Simulation summary

When neutral V_Yb (site 3 of 3) in Au3Yb7 [P6_3mc] (40-atom host supercell) is calculated with DFT-r2SCAN (remark: doubtful: the average over energy may be far from the value at the Fermi level itself, and can even change the other way), the density of states N(E) averaged over approximately E_F ± 0.4 eV is 6.649 states/eV per atom.

We ran HISS on a Hg3MgSeTe3(11-20) slab [R3m] (film thickness 11.3 Å) and found that its computed lowest direct band-gap energy E_dir is 1.561 eV.

We ran DFT-HSE06 on an Au2Sn3(10-11) slab [R-3c] (film thickness 5.9 Å) and found that its work function Φ is 4.3 eV.

We ran DFT-r2SCAN on Mg_Ag (site 4 of 5) in Ag5Al4Cu [Pm] (1 of 20 replaced) and found that its substitutional energy is 0.0 eV.

When Rb_Ba (12-fold site) in Ba3O9SrTa2 [P-3m1] (16.7% Rb doping) is calculated with r2SCAN+rVV10, the computed widest band gap in the vicinity of the Fermi level is 3.796 eV and the computed E_LUMO − E_HOMO is 0.000 eV.

When a neutral Zn-on-Pd antisite (site 1 of 2) in Pd3Zn2O8 [C2/m] (26-atom cell) is calculated with DFT-r2SCAN, the total magnetic moment per cell is 1.972 μB and the maximum spin magnetic moment on a single atom is 0.206 μB.

We ran r2SCAN+rVV10 on neutral V_Zn (site 2 of 3) in AuPd4Zn5 [P4/mmm] (40-atom supercell, referenced to the pure elements) (remark: doubtful: it includes the strain energy of another functional's geometry) and found that its E_f is 1.2 eV.

When neutral Ga_In (site 2 of 2) in ordered In0.375Ga0.625As [Fmm2] (32-atom supercell, referenced to the pure elements) is calculated with DFT-r2SCAN, the E_f is -0.1 eV.

When P_Si (site 10 of 10) in CSi10Sn [Pm] (1 of 40 replaced) is calculated with MACE-MPA-0 (machine-learned potential), the substitutional energy is -0.5 eV.

When a Ga3PtSr(100) slab [Cmcm] (film thickness 9.4 Å) is calculated with r2SCAN+SOC (remark: doubtful: it includes the strain energy of another functional's geometry), the specific surface energy is 1.2 J/m^2.

When Bi_Ni in A15 NiV3 (1 of 8 replaced) is calculated with DFT (LDA) (remark: doubtful: it includes the strain energy of another functional's geometry), the substitutional energy is 2.3 eV.

When neutral Te_Se (site 2 of 2) in KSe4TeTl [Cm] (28-atom supercell, referenced to the pure elements) is calculated with DFT-PBEsol, the E_f is 0.2 eV.